Crystal	Symmetry	Method	Result
Cr3Si-type V3Ge	-	DFT-r2SCAN	real dielectric function ε1(633 nm) 1.3; imaginary part of the dielectric constant at a wavelength of 633 nm 32
ordered RbSr0.5Ca0.5Cl3	P2_1/c, #14	r²SCAN + spin-orbit coupling	energy separation of the spin-split valence bands 0.00 meV; valence-band spin-splitting strength αv 0.00 eV Å; spin splitting of the conduction band 0.00 meV; conduction-band spin-splitting coefficient α 0.00 eV Å
Zn2FeCr3O8	R-3m, #166	r²SCAN+U	CBM effective mass 26.00 m_e
NaPb2BiCl8	P2/m	r²SCAN shifted to the HSE06 gap + spin-orbit coupling	long-wavelength refractive index 2.04; ε∞ 4.15; real part of the complex refractive index at 589 nm 2.15; Δn(λ → ∞) 0.030; optical birefringence at 589 nm 0.032; Abbe coefficient 11